unsupported 8-cation-layer ZrO2 (011) slab cleaved from the monoclinic P21/c phase, with 3 HCl taken up on each face per 38 Å² cell by r2SCAN+rVV10 (remark: not checked against measurements) -> percentage change from bulk in the separation of cation layers 1 and 2 (labelled from the surface inwards, mean of upper and lower faces) 5.8 %, percentage change from bulk in the separation of cation layers 2 and 3 (labelled from the surface inwards, mean of upper and lower faces) -2.6 %, percentage change from bulk in the separation of cation layers 3 and 4 (labelled from the surface inwards, mean of upper and lower faces) 3.2 %, percentage change from bulk in the separation of cation layers 4 and 5 (labelled from the surface inwards, mean of upper and lower faces) -0.5 %